Computed values

HSE06 on r2SCAN geometries run on InGaZnO₄ (amorphous, low density, 5.53 g/cm³), O atom (bonded to 1 In and 3 Zn; 3.92 Å from the defect) at an O vacancy (charge +2; the missing O was bonded to 1 Ga and 2 Zn; nearest metals Zn at 2.2 Å, Ga at 2.3 Å, Zn at 2.5 Å, Zn at 3.1 Å and Ga at 3.7 Å) (remark: such values missed their lab check; a learned potential made the glass) finished: quadrupole coupling C_Q of ¹⁷O = 1.82 MHz